Computed values

At the ωB97M-V//ωB97X-D3(BJ) level, gaseous BMe2(CH2tBu) (name: dimethyl(neopentyl)borane) shows an energy of the relaxed cation relative to the cation at the neutral geometry of -0.89 eV.
At the ωB97M-V//ωB97X-D3(BJ) level, gaseous NbF2Cl2 (name: dichlorodifluoroniobium) shows an energy of the relaxed cation relative to the cation at the neutral geometry of -0.45 eV.
At the ωB97M-V//ωB97X-D3(BJ) level, gaseous ZnEt2(OH2) (name: aquadiethylzinc) shows an energy of the relaxed cation relative to the cation at the neutral geometry of -0.68 eV.
According to ωB97M-V//ωB97X-D3(BJ), gaseous GaH2(OMe) (name: dihydrido(methoxo)gallium) has an energy of the relaxed cation relative to the cation at the neutral geometry of -0.76 eV.